compound  case  method  remark  ²H quadrupole coupling C_Q (eQV_zz/h) [MHz]  η_Q
a-InGaZnO4 obtained at a quenching rate of 3 K ps⁻¹  H atom (neighbours Zn at 1.64 Å (which has 3 O), Zn at 1.76 Å (4 O); nearest O at 2.54 and 2.66 Å) at interstitial H (charge -1; as H on metal; nearest metals Zn at 1.6 Å, Zn at 1.8 Å, Ga at 2.8 Å, Ga at 3.0 Å and In at 3.1 Å)  r²SCAN  such values missed their lab check, which had only other elements; a learned potential made the glass; usually not the lowest form at this charge  -0.042  0.86